Simulation summary

1. amorphous SiO₂ with a methylated surface, used as a model of SiOCH, having 2.8 Si-CH₃ and 1.4 OH per square nanometer, H2O adsorbed on a full inhibitor layer of acetic acid (bound by AcOH + OH* → C2H3O2* + H2O; 0.7 per nm²), 1.45 nm² cell: transition-state theory on r2SCAN+rVV10 (remark: this method missed its lab check on layers' densities and losses; one patch of a glass that a learned potential made; the slab may have a lower form) Arrhenius activation energy of molecular desorption at 250 °C 0.41 eV, log₁₀ of the Arrhenius prefactor for desorption of the intact molecule, in s⁻¹, at 250 °C 15.2, decadic logarithm of the molecular desorption rate constant in s⁻¹ at 150 °C 10.3, decadic logarithm of the molecular desorption rate constant in s⁻¹ at 250 °C 11.3, decadic logarithm of the molecular desorption rate constant in s⁻¹ at 350 °C 11.9, decadic logarithm of the molecular desorption rate constant in s⁻¹ at 450 °C 12.3